Computed values

[linear response in PBEsol] Li2CaGe2 (R-3m, no. 166): λep = 0.22